First-principles data

PBE0-D3(BJ)//ωB97X-D3(BJ) gives the product complex of the gas-phase ligand exchange TiCl4 + Al(N(CH3)2)3 → Ti(N(CH3)2)Cl3 + Al(N(CH3)2)2Cl (singlet) (remark: not checked against measurements) a 298 K enthalpy referenced to the isolated reactants of -204.7 kJ/mol. r2SCAN meta-GGA gives Mo (space group No. 229) (in tension along [210], other stresses relaxed) a dilatation at 13.4% applied strain in tension of 5.4 %, a dilatation at 15% applied strain in tension of 5.7 % and a dilatation at 17.5% applied strain in tension of 5.8 %. r²SCAN+rVV10 gives rutile TiO2–GeO2 with (101) superlattice ordering (2 and 1 cation planes in turn, stress-free, space group P21/c) (remark: not checked against measurements) an effective coordination number (ECoN) of Ge of 6, a maximum displacement d_max of Ge from its ideal site of 0.00 Å and a maximum displacement d_max of O from its ideal site of 0.06 Å. LAK on r²SCAN geometries predicts that an H atom (of a hydroxyl; nearest O at 0.985 and 1.74 Å; its O has In at 2.08 Å (which has 4 O), In at 2.15 Å (6 O)) at interstitial H (charge +1; as a hydroxyl; nearest metals Ga at 2.4 Å, In at 2.4 Å, In at 2.7 Å, Zn at 2.8 Å and Zn at 3.0 Å) in amorphous In-Ga-Zn oxide (In:Ga:Zn = 2:1:2) (remark: such values missed their lab check, which had only other elements; a learned potential made the glass) has a ²H quadrupole coupling constant C_Q of 0.231 MHz and a ηQ of 0.07. r2SCAN meta-GGA predicts that Cu substituting for Al at the Al3Sc(111)/Ta-terminated WC-type TaN(0001) coincidence interface (one solute atom per 0.87 nm², matched at 1:4 surface cells, rotated by 0°, TaN strained by -1.6% and -1.6%) (remark: not checked against measurements; an idealized interface, with no sites tried inside the TaN; the host has moments that may be an artifact; the conductor would break within itself first) has an E_seg,FS (substitutional site in bulk Al3Sc, solute on the Al3Sc fracture surface, negative if favourable) of 0.47 eV. HSE06 on r²SCAN geometries gives an O atom (bonded to 1 In and 2 Ga at 1.80 to 2.13 Å) in amorphous InGaZnO4 of low density (5.24 g/cm³) (defect-free, quenched sample 1) (remark: such values missed their lab check; a learned potential made the glass) a NQCC C_Q for ¹⁷O of 4.84 MHz. DD-r²SCAN predicts that Ru on Ge's site in rutile GeO2 (space group P42/mnm) (in its lowest form at each charge) (remark: not checked against measurements) has a relaxation volume ΔV_rel of the +1 charge state, Fermi energy at the valence band edge of 4.3 Å3 and a defect relaxation volume in charge state +1 at EF = E_CBM of 12.7 Å3. r²SCAN on r²SCAN+rVV10 geometries predicts that a C atom (bonded to 3 H and Si; one of 3 alike) of gaseous trimethylsilane (SiHMe3) (isolated molecule) has an initial-state Bader charge of C (no core hole) of -0.76 e and a Bader charge of C with the core hole (hole charge included) of -1.40 e.